[DFT-r2SCAN] Ta8B15P (P-6m2): N(E) within ~0.4 eV of E_F = 0.329 states/eV per atom